Simulation summary

Formula	Case	Method	Remark	Thermodynamic energy threshold E_thr at 0 K [eV]
gas-phase dissociative electron attachment e⁻ + Sn(OH)(iPr-amd) → Sn(iPr-amd)⁻ + OH	iPr-amd: N,N'-diisopropylacetamidinato	r²SCAN-D4//ωB97X-D3(BJ)	not checked against measurements	3.66
gas-phase dissociative electron attachment e⁻ + PMe2(NEt2) → PMe(NEt2) + CH3⁻	-	CCSD(T)//ωB97X-D3(BJ)	not checked against measurements	2.87
gas-phase dissociative ionization e⁻ + SbMe2(NEtMe) → SbMe(NEtMe) + CH3⁺ + 2 e⁻	-	ωB97M-V//ωB97X-D3(BJ)	not checked against measurements	12.19
the gas-phase ion-pair formation e⁻ + Nb(O)Et3 → NbEt3⁺ + O⁻ + e⁻	-	PBE0-D3(BJ)//ωB97X-D3(BJ)	not checked against measurements	11.65